Relaxed structures from a DFT study of these cases:
- an O vacancy with added 2 H near the interface of amorphous ZrO2 on amorphous Al2O3
- an O vacancy near the interface of amorphous ZrO2 on amorphous Al2O3

They can include metastable forms and reference structures, such as a clean host or a free molecule. Learned potentials proposed many of the starting structures, and made any amorphous part.

A periodic cell (Al52H2O157Zr40, charge +4), relaxed in r2SCAN:
251
Lattice="11 0 0 0 11 0 0 0 23.5601" pbc="T T T"
O 0.691 4.491 0.12
Zr -0.001 6.531 0.155
Zr 1.091 9.438 0.326
Zr 4.591 2.208 0.395
O 2.297 0.113 0.522
O 9.585 3.069 0.513
O 3.793 5.351 0.516
O 6.974 7.188 0.514
Zr 8.099 1.765 0.793
O 9.963 8.207 1.01
Zr 7.965 8.85 1.042
Zr 4.435 9.962 1.04
O 4.319 7.704 1.438
O 8.511 10.893 1.43
O 1.422 7.576 1.451
O 0.838 1.909 1.613
O 7.421 4.94 1.557
O 6.246 9.755 1.788
Zr 5.378 5.744 1.873
O 4.304 1.018 1.972
O 4.967 3.63 2.044
Zr 0.021 3.76 2.125
O 10.183 5.78 2.1
O 0.638 9.888 2.313
O 6.944 1.593 2.607
Zr 2.033 0.549 2.703
O 3.239 9.783 2.7
O 1.664 4.267 3.041
Zr 10.663 8.071 2.963
O 8.495 8.912 3.106
Zr 2.957 7.835 3.236
Zr 8.344 5.319 3.316
O 3.97 6.061 3.403
O 6.696 6.665 3.387
Zr 7.436 10.735 3.391
Zr 5.183 2.337 3.556
O 9.52 3.571 3.57
O 1.217 7.018 3.997
O 3.329 1.471 4.115
O 9.046 0.742 4.186
O 6.963 3.907 4.234
O 0.931 0.792 4.394
O 9.427 6.937 4.37
O 6.067 9.52 4.468
Zr 2.721 4.879 4.578
O 4.424 3.753 4.864
Zr 7.521 7.894 4.86
O 10.927 8.973 4.899
Zr 8.393 2.52 4.983
O 6.469 1.42 5.201
O 3.434 8.281 5.186
Zr 10.403 10.818 5.448
O 1.748 3.34 5.615
O 8.476 9.673 5.646
O 7.574 5.941 5.748
Zr 2.321 1.392 5.879
Zr 0.052 7.114 5.905
Zr 5.888 4.707 6.047
Zr 4.824 9.359 6.078
O 1.697 5.839 6.157
O 10.051 1.956 6.297
O 10.274 5.167 6.29
O 4.115 0.372 6.419
O 4.257 5.866 6.479
O 7.771 3.447 6.74
O 6.562 8.243 6.683
O 1.298 10.835 6.651
Zr 5.795 1.353 7.211
Zr 0.79 4.106 7.211
O 1.115 8.078 7.436
O 5.123 3.255 7.482
Zr 8.546 5.259 7.494
O 9.944 10.492 7.535
Zr 2.923 6.861 7.614
O 9.454 7.28 7.641
Zr 7.87 9.679 7.573
O 7.732 0.828 7.843
O 5.866 10.3 7.802
O 1.783 2.32 7.953
O 3.864 8.664 7.994
O 6.516 5.36 8.066
Zr 9.558 1.592 8.243
Zr 0.809 9.978 8.361
O 10.048 3.764 8.45
O 1.628 5.409 8.568
O 4.635 1.227 9.126
Zr 5.201 4.352 9.223
H 6.367 7.63 9.259
Zr 4.345 10.152 9.336
O 4.066 6.103 9.366
O 8.531 9.178 9.447
O 10.946 0.689 9.535
O 2.376 10.747 9.464
O 8.58 5.665 9.625
Zr 9.78 7.54 9.673
Zr 2.377 1.893 9.845
O 0.269 8.818 10.05
O 8.957 2.187 10.15
O 3.393 3.698 10.092
O 6.334 7.736 10.225
O 2.311 7.377 10.442
O 6.273 3.2 10.485
O 0.918 3.549 10.516
Zr 9.748 4.003 10.543
O 6.053 10.454 10.485
Zr 2.083 5.308 10.555
O 10.86 5.986 10.932
Zr 5.783 1.341 11.135
Al 7.569 6.184 11.05
Zr 4.368 7.207 11.065
O 3.798 9.173 11.18
O 5.929 5.524 11.302
Zr 7.551 9.409 11.407
Zr 10.16 0.892 11.486
O 3.836 1.336 11.485
O 8.622 7.557 11.457
O 1.356 1.391 11.731
Zr 1.621 8.983 11.659
O 8.102 0.357 11.915
O 8.269 4.686 11.976
O 10.263 2.831 12.243
Al 6.57 4.023 12.211
O 3.381 5.916 12.225
Al 1.01 3.108 12.323
O 10.897 10.104 12.274
Al 0.021 6.202 12.702
O 6.527 2.284 12.796
Al 2.81 1.165 12.945
O 1.059 4.803 12.932
O 1.192 7.491 12.988
O 6.625 9.105 13.04
O 2.103 10.418 13.339
Al 7.978 1.359 13.564
O 2.286 2.817 13.55
O 9.764 0.797 13.761
O 9.624 6.021 13.797
Al 2.821 6.524 13.84
O 4.222 0.599 13.931
O 6.642 4.721 13.889
Al 0.264 10.69 14.042
O 3.535 8.169 14.092
Al 8.392 4.627 14.184
O 8.612 2.877 14.38
Al 3.507 9.967 14.457
O 6.959 0.363 14.646
H 9.79 6.581 14.606
O 4.375 5.894 14.708
Al 1.609 4.015 14.841
Al 6.756 9.462 14.778
O 0.8 1.194 15.022
Al 5.435 1.191 15.042
Al 10.187 2.154 15.018
Al 5.482 4.667 15.226
O 1.928 5.784 15.232
O 6.586 7.523 15.182
Al 4.818 7.566 15.281
O 10.853 3.853 15.36
O 10.767 9.653 15.351
O 5.274 2.918 15.474
O 5.056 9.553 15.466
O 8.203 9.23 15.796
O 8.361 5.216 15.938
O 2.86 10.674 15.957
Al 2.089 1.262 16.242
O 2.367 3.111 16.177
O 9.9 7.095 16.219
Al 8.075 7.436 16.162
O 9.566 1.262 16.429
Al 9.256 10.462 16.511
Al 10.202 5.138 16.572
Al 10.997 8.475 16.643
O 5.136 0.867 16.837
O 4.203 7.436 16.941
Al 2.193 6.243 16.995
O 5.821 4.875 17.054
Al 4.274 10.278 17.111
Al 5.451 2.566 17.26
O 1.553 7.922 17.309
O 7.196 2.842 17.55
Al 7.614 4.657 17.518
O 0.623 5.532 17.525
Al 8.495 1.69 17.742
O 7.97 0.018 17.793
O 7.335 7.175 17.752
O 10.278 9.706 17.776
O 2.423 1.484 17.941
Al 2.487 3.331 17.969
O 9.49 4.318 18.034
Al 5.577 7.691 18.028
O 3.122 5.147 18.051
O 5.567 9.46 18.158
O 2.998 10.059 18.413
O 4.345 3.126 18.554
Al 4.83 4.995 18.614
Al 2.112 8.643 18.843
Al 6.969 10.191 18.939
O 1.081 3.537 19.089
Al 0.09 5.068 19.223
O 9.115 2.038 19.323
O 7.584 5.098 19.268
O 5.27 6.594 19.352
Al 10.634 10.358 19.397
Al 2.604 0.483 19.473
Al 8.007 6.913 19.482
O 9.748 6.785 19.624
O 0.785 0.615 19.742
O 7.681 8.8 19.727
Al 8.765 3.806 19.772
O 0.639 8.968 19.792
O 6.649 0.419 20.244
O 1.097 6.212 20.198
O 2.998 7.911 20.167
Al 0.898 2.309 20.357
O 5.275 4.408 20.402
O 2.664 2.01 20.452
Al 3.904 3.205 20.589
Al 10.991 7.542 20.586
O 9.382 10.749 20.554
Al 8.223 1.257 20.708
O 10.209 4.218 20.716
O 3.673 10.64 20.788
O 7.788 3.007 21.049
Al 2.656 6.302 21.016
Al 5.7 6.038 21.128
O 7.253 6.916 21.195
Al 5.231 0.266 21.432
O 2.93 4.526 21.357
Al 7.197 8.652 21.416
Al 3.91 8.889 21.359
O 4.999 2.203 21.596
O 5.616 9.349 21.651
Al 6.326 3.423 21.829
O 4.327 6.93 21.903
O 0.375 2.388 22.077
O 0.058 8.058 22.296
Al 9.471 10.585 22.306
O 8.409 0.973 22.486
Al 10.29 3.83 22.534
O 6.33 5.029 22.555
O 8.336 9.259 22.605
O 1.97 6.375 22.731
O 9.37 5.484 22.929
O 0.012 10.923 23.049
Al 2.463 4.526 23.122
O 3.107 8.869 23.058
O 5.082 0.316 23.22
Al 1.226 1.5 23.434
O 2.718 2.748 23.419
O 6.532 2.682 23.508
Al 7.689 5.683 23.464
Al 3.453 7.07 23.533

A periodic cell (Al52H2O157Zr40, charge +4), relaxed in r2SCAN:
251
Lattice="11 0 0 0 11 0 0 0 23.5601" pbc="T T T"
O 0.67 4.49 0.12
Zr 10.983 6.537 0.129
Al 3.26 7.109 0.079
Zr 1.085 9.439 0.348
Zr 4.582 2.217 0.406
O 9.575 3.076 0.505
O 3.698 5.382 0.547
O 7.028 7.222 0.503
O 2.284 0.126 0.563
Zr 8.107 1.768 0.825
O 10.055 8.258 1.012
Zr 4.453 9.96 1.047
Zr 8.006 8.871 1.053
O 1.606 7.524 1.302
O 4.338 7.74 1.425
O 8.554 10.907 1.456
O 0.808 1.907 1.633
O 7.407 4.95 1.559
Zr 5.33 5.764 1.85
O 6.286 9.777 1.761
O 4.354 1.023 1.979
O 4.968 3.636 2.014
Zr 10.99 3.768 2.12
O 10.179 5.835 2.092
O 0.716 9.784 2.367
Zr 2.033 0.55 2.722
O 6.976 1.6 2.651
O 3.296 9.824 2.722
O 1.623 4.279 3.024
Zr 10.619 8.022 3.005
O 8.5 8.888 3.111
Zr 2.933 7.878 3.231
Zr 8.287 5.299 3.336
O 3.926 6.097 3.369
O 6.647 6.649 3.386
Zr 7.427 10.727 3.409
O 9.479 3.553 3.542
Zr 5.169 2.347 3.559
O 1.199 7.008 3.944
O 3.266 1.556 4.063
O 9.04 0.701 4.234
O 6.94 3.896 4.236
O 0.941 0.711 4.436
O 9.38 6.905 4.385
O 6.048 9.51 4.435
Zr 2.674 4.915 4.55
O 4.395 3.817 4.76
Zr 7.466 7.883 4.868
O 10.89 8.924 4.94
Zr 8.354 2.491 4.994
O 6.449 1.435 5.23
O 3.377 8.316 5.177
Zr 10.39 10.776 5.489
O 1.776 3.323 5.598
O 8.451 9.614 5.668
O 7.518 5.924 5.753
Zr 2.336 1.364 5.889
Zr 10.954 7.063 5.941
Zr 5.805 4.718 6.008
O 1.609 5.824 6.135
Zr 4.782 9.391 6.053
O 4.156 0.378 6.229
O 10.183 5.077 6.233
O 10.054 1.951 6.312
O 4.183 5.898 6.39
O 6.49 8.25 6.657
O 1.323 10.805 6.719
O 7.715 3.379 6.752
Zr 0.714 4.041 7.139
Zr 5.763 1.389 7.292
O 4.918 3.249 7.32
Zr 8.477 5.194 7.491
O 1.05 8.023 7.461
Zr 2.871 6.832 7.595
O 9.441 7.172 7.615
Zr 7.787 9.648 7.587
O 9.913 10.435 7.559
O 7.739 0.767 7.772
O 5.79 10.319 7.822
O 1.642 2.277 7.925
O 6.443 5.27 8.031
O 3.788 8.656 7.992
Zr 9.518 1.576 8.24
Zr 0.755 9.898 8.369
O 10.002 3.741 8.453
O 1.568 5.337 8.512
O 4.093 1.027 8.794
Zr 5.187 4.181 9.154
O 4.008 5.985 9.303
O 8.423 9.043 9.436
Zr 4.248 10.102 9.353
O 10.908 0.67 9.533
O 6.206 2.433 9.53
O 8.54 5.587 9.635
Zr 9.754 7.46 9.661
O 2.207 10.487 9.731
Zr 2.357 1.795 9.752
O 3.37 3.597 10.07
O 0.149 8.788 10.072
O 8.935 2.182 10.173
O 2.252 7.36 10.311
Zr 2.081 5.274 10.444
O 0.888 3.555 10.502
Zr 9.77 3.987 10.542
O 6.027 10.324 10.456
O 6.335 7.521 10.828
O 10.885 5.943 10.919
Zr 4.346 7.162 10.949
Zr 5.979 1.24 11.05
Al 7.509 6.142 11.018
O 6.024 4.967 11.056
O 3.794 9.081 11.244
O 3.986 1.228 11.377
Zr 7.509 9.211 11.427
Zr 10.153 0.859 11.46
O 8.715 7.469 11.469
Zr 1.639 9.02 11.525
O 1.424 1.391 11.672
O 8.043 0.348 11.887
O 8.331 4.736 12.102
O 10.294 2.78 12.245
O 3.431 5.959 12.212
Al 1.051 3.082 12.284
O 10.924 10.123 12.278
Al 6.677 4.097 12.43
O 6.608 2.378 12.643
Al 0.075 6.211 12.676
Al 2.903 1.16 12.825
O 1.267 7.482 12.941
O 1.052 4.762 12.975
O 6.823 9.126 13.215
O 2.14 10.457 13.311
Al 8.027 1.41 13.495
O 2.347 2.79 13.504
O 9.747 0.788 13.77
O 9.711 6.095 13.842
Al 2.819 6.609 13.806
O 4.286 0.621 13.897
O 6.719 4.876 14.008
Al 0.298 10.706 14.018
Al 8.539 4.675 14.205
O 3.515 8.234 14.194
O 8.622 2.915 14.358
H 6.765 6.8 14.364
Al 3.521 10.019 14.427
H 9.906 6.652 14.644
O 6.969 0.553 14.657
O 4.422 5.992 14.713
Al 1.624 4.033 14.767
Al 6.824 9.765 14.81
O 0.8 1.207 15.019
Al 5.401 1.297 15.043
Al 10.197 2.154 15.004
O 1.967 5.799 15.21
O 6.657 7.309 15.182
O 10.854 3.862 15.344
Al 5.476 4.755 15.305
Al 4.797 7.662 15.333
O 10.766 9.689 15.352
O 5.27 3.007 15.47
O 5.163 9.558 15.48
O 8.16 9.261 15.844
O 2.926 10.724 15.937
O 8.436 5.247 15.972
O 2.368 3.144 16.148
Al 2.106 1.298 16.216
Al 8.174 7.482 16.246
O 9.952 7.156 16.255
O 9.577 1.287 16.433
Al 9.299 10.486 16.526
Al 10.234 5.106 16.586
Al 0.058 8.523 16.647
O 5.154 0.925 16.816
Al 2.173 6.229 16.975
O 4.302 7.523 16.996
O 5.862 4.904 17.091
Al 4.303 10.327 17.129
Al 5.475 2.616 17.271
O 1.601 7.927 17.293
O 7.222 2.855 17.532
Al 7.66 4.651 17.528
O 0.637 5.525 17.522
O 8.008 0.032 17.818
Al 8.522 1.709 17.761
O 7.337 7.245 17.768
O 10.317 9.731 17.781
O 2.461 1.507 17.918
Al 2.515 3.352 17.95
O 9.521 4.297 18.046
O 3.163 5.179 18.011
Al 5.606 7.782 18.134
O 5.591 9.553 18.204
O 3.002 10.078 18.39
O 4.368 3.164 18.558
Al 4.858 5.042 18.645
Al 2.148 8.648 18.842
Al 7.014 10.23 18.993
O 1.121 3.549 19.086
Al 0.125 5.066 19.231
O 9.109 2.066 19.349
O 7.615 5.116 19.258
O 5.299 6.631 19.401
Al 10.665 10.377 19.412
Al 2.626 0.496 19.466
Al 8.004 6.921 19.52
O 9.747 6.809 19.624
O 0.808 0.641 19.727
Al 8.789 3.832 19.799
O 7.658 8.799 19.768
O 0.67 8.982 19.781
O 1.132 6.247 20.136
O 3.036 7.923 20.156
O 6.671 0.454 20.277
O 2.697 2.018 20.442
Al 0.937 2.325 20.366
O 5.296 4.441 20.416
O 9.396 10.765 20.549
Al 3.929 3.221 20.592
Al 0.009 7.554 20.569
Al 8.239 1.291 20.746
O 10.247 4.244 20.715
O 3.69 10.64 20.771
Al 2.671 6.316 21.016
O 7.823 3.056 21.098
Al 5.663 6.064 21.204
O 7.249 6.902 21.232
O 2.939 4.529 21.343
Al 5.231 0.276 21.441
Al 3.911 8.883 21.394
Al 7.193 8.641 21.468
O 5.02 2.221 21.593
O 5.619 9.353 21.677
Al 6.34 3.435 21.869
O 4.277 6.946 21.954
O 0.38 2.393 22.073
O 0.033 8.065 22.271
Al 9.489 10.594 22.305
O 8.431 0.98 22.504
Al 10.289 3.831 22.538
O 6.285 5.037 22.617
O 8.361 9.271 22.61
O 1.903 6.346 22.662
O 9.357 5.48 22.917
O 0.025 10.936 23.049
Al 2.438 4.526 23.111
O 3.064 8.904 23.052
O 5.054 0.325 23.215
O 2.704 2.749 23.416
Al 1.216 1.504 23.456
O 6.539 2.662 23.522
Al 7.687 5.69 23.482

A periodic cell (Al52H2O157Zr40, charge +4), relaxed in r2SCAN:
251
Lattice="11 0 0 0 11 0 0 0 23.5601" pbc="T T T"
O 0.698 4.494 0.115
Zr 0.005 6.53 0.15
Zr 1.091 9.438 0.325
Zr 4.595 2.213 0.396
O 2.297 0.111 0.524
O 9.596 3.069 0.505
O 3.793 5.348 0.508
O 6.993 7.194 0.506
Zr 8.108 1.771 0.797
O 9.966 8.204 1.006
Zr 7.975 8.856 1.04
Zr 4.431 9.963 1.037
O 1.427 7.569 1.441
O 4.323 7.7 1.433
O 8.514 10.896 1.421
O 0.842 1.907 1.616
O 7.423 4.932 1.555
O 6.246 9.756 1.78
Zr 5.372 5.733 1.874
O 4.311 1.016 1.971
O 4.967 3.622 2.037
Zr 0.022 3.762 2.126
O 10.182 5.776 2.096
O 0.634 9.877 2.311
O 6.953 1.598 2.606
Zr 2.019 0.537 2.714
O 3.233 9.776 2.689
O 1.657 4.264 3.048
Zr 10.656 8.057 2.962
O 8.489 8.915 3.111
Zr 2.949 7.825 3.225
Zr 8.33 5.297 3.322
O 3.958 6.049 3.392
O 6.687 6.648 3.378
Zr 7.408 10.731 3.385
Zr 5.177 2.323 3.554
O 9.51 3.547 3.56
O 1.207 7.007 3.99
O 3.33 1.436 4.125
O 9.029 0.695 4.209
O 6.949 3.881 4.232
O 0.92 0.765 4.406
O 9.411 6.919 4.362
O 6.066 9.505 4.467
Zr 2.714 4.878 4.592
O 4.406 3.737 4.84
Zr 7.508 7.881 4.852
O 10.915 8.955 4.896
Zr 8.38 2.491 4.975
O 6.464 1.377 5.181
O 3.419 8.274 5.165
Zr 10.386 10.787 5.476
O 1.748 3.318 5.613
O 7.551 5.907 5.739
O 8.475 9.615 5.707
Zr 2.32 1.367 5.886
Zr 0.027 7.094 5.898
Zr 5.848 4.679 6.048
Zr 4.817 9.313 6.085
O 1.661 5.819 6.16
O 10.044 1.926 6.306
O 10.236 5.147 6.274
O 4.112 0.324 6.437
O 4.211 5.836 6.445
O 7.762 3.39 6.735
O 6.54 8.19 6.657
O 1.283 10.814 6.656
Zr 5.811 1.294 7.212
Zr 0.746 4.072 7.192
O 5.085 3.181 7.428
Zr 8.504 5.227 7.474
O 1.077 8.046 7.455
Zr 2.882 6.826 7.634
O 9.45 7.293 7.611
Zr 7.86 9.564 7.623
O 9.933 10.44 7.58
O 5.868 10.232 7.814
O 7.733 0.745 7.868
O 1.75 2.298 7.947
O 3.829 8.631 7.995
O 6.481 5.255 8.063
Zr 9.538 1.559 8.25
O 10.001 3.759 8.446
Zr 0.81 9.956 8.365
O 1.554 5.369 8.563
O 4.678 1.186 9.125
Zr 5.155 4.231 9.213
O 4.021 6.005 9.294
Zr 4.33 10.131 9.328
O 10.96 0.691 9.539
O 8.531 9.037 9.548
O 2.368 10.737 9.461
O 8.564 5.736 9.568
Zr 9.844 7.478 9.619
Zr 2.299 1.871 9.851
O 8.962 2.163 10.147
O 3.347 3.653 10.098
O 0.247 8.824 10.065
O 2.273 7.36 10.319
O 6.278 3.081 10.443
O 0.892 3.538 10.529
Zr 9.705 4.011 10.537
Zr 2.057 5.305 10.542
O 6.008 10.395 10.529
O 6.36 7.718 10.597
Al 7.393 6.202 10.895
Zr 4.4 7.164 10.931
O 10.861 5.971 10.959
Zr 5.762 1.295 11.159
O 5.808 5.372 11.172
O 3.756 9.13 11.169
Zr 7.468 9.34 11.44
Zr 10.128 0.881 11.488
O 3.791 1.298 11.452
O 8.624 7.421 11.63
Zr 1.627 8.944 11.631
O 1.308 1.374 11.746
O 8.162 4.66 11.79
O 8.015 0.404 11.918
O 10.231 2.841 12.242
Al 6.544 4.008 12.172
O 3.379 5.985 12.19
Al 0.988 3.093 12.328
O 10.884 10.092 12.284
H 8.931 6.983 12.504
Al 0.027 6.156 12.783
Al 2.791 1.143 12.92
O 6.437 2.321 12.855
O 1.094 4.775 12.972
O 1.226 7.461 12.972
O 6.782 9.118 13.206
O 2.099 10.423 13.345
Al 7.982 1.434 13.527
O 2.287 2.783 13.545
O 9.516 6.035 13.61
O 9.75 0.818 13.748
O 6.692 4.832 13.849
Al 2.83 6.567 13.81
O 4.264 0.583 13.879
Al 0.251 10.692 14.035
Al 8.471 4.693 14.169
O 3.51 8.214 14.151
H 6.735 6.77 14.3
O 8.612 2.931 14.363
Al 3.515 9.992 14.444
O 6.987 0.502 14.691
O 4.421 5.968 14.666
Al 1.62 4.031 14.812
Al 6.816 9.722 14.827
O 0.788 1.191 15.033
Al 5.426 1.325 14.955
Al 10.185 2.178 15.011
O 6.64 7.277 15.124
Al 5.514 4.737 15.209
O 1.982 5.794 15.223
O 10.854 3.887 15.337
Al 4.792 7.63 15.301
O 5.248 3.01 15.436
O 10.737 9.666 15.362
O 5.142 9.517 15.476
O 8.163 9.197 15.826
O 8.389 5.295 15.933
O 2.91 10.709 15.942
Al 2.092 1.284 16.234
O 2.366 3.127 16.165
Al 8.204 7.38 16.171
O 9.559 1.264 16.405
O 9.964 7.123 16.382
Al 10.239 5.216 16.548
Al 9.279 10.453 16.512
Al 0.039 8.501 16.67
O 5.147 0.927 16.757
O 5.852 4.892 17.04
Al 2.209 6.242 16.988
O 4.278 7.462 16.961
Al 4.302 10.344 17.115
Al 5.465 2.62 17.221
O 1.606 7.934 17.305
O 7.217 2.859 17.493
Al 7.653 4.663 17.496
O 0.675 5.511 17.517
Al 8.497 1.693 17.719
O 7.333 7.22 17.717
O 7.979 0.019 17.778
O 10.316 9.745 17.786
O 2.451 1.5 17.931
Al 2.511 3.352 17.956
O 9.518 4.348 18.01
O 3.164 5.17 18.039
Al 5.607 7.75 18.075
O 5.575 9.524 18.173
O 3.014 10.082 18.4
O 4.373 3.147 18.537
Al 4.87 5.023 18.609
Al 2.143 8.659 18.845
Al 6.994 10.218 18.954
O 1.116 3.546 19.089
Al 0.118 5.068 19.208
O 7.6 5.112 19.239
O 9.104 2.058 19.301
O 5.306 6.619 19.365
Al 10.663 10.379 19.409
Al 2.624 0.5 19.47
Al 8.015 6.926 19.467
O 9.754 6.805 19.626
O 0.809 0.636 19.746
O 7.674 8.805 19.723
Al 8.786 3.828 19.758
O 0.665 8.98 19.792
O 6.667 0.444 20.247
O 1.115 6.226 20.18
O 3.026 7.92 20.162
O 2.696 2.023 20.446
Al 0.932 2.328 20.364
O 5.298 4.426 20.393
O 9.393 10.768 20.547
Al 3.932 3.222 20.579
Al 0.005 7.551 20.58
Al 8.239 1.284 20.707
O 10.235 4.223 20.702
O 3.689 10.647 20.782
Al 2.67 6.309 21.011
O 7.816 3.038 21.053
Al 5.715 6.049 21.14
O 7.273 6.916 21.19
O 2.947 4.533 21.348
Al 5.243 0.279 21.431
Al 7.208 8.65 21.421
Al 3.924 8.898 21.365
O 5.021 2.216 21.587
O 5.631 9.357 21.647
Al 6.348 3.43 21.837
O 4.338 6.937 21.906
O 0.39 2.393 22.074
O 0.067 8.061 22.291
Al 9.474 10.599 22.303
O 8.418 0.988 22.48
Al 10.298 3.833 22.528
O 6.337 5.035 22.561
O 8.348 9.269 22.599
O 1.976 6.376 22.719
O 9.376 5.479 22.921
O 0.017 10.927 23.045
Al 2.468 4.525 23.114
O 3.112 8.873 23.055
O 5.079 0.321 23.216
Al 1.232 1.501 23.439
O 2.723 2.748 23.412
O 6.541 2.682 23.508
Al 7.701 5.683 23.471
Al 3.455 7.071 23.531
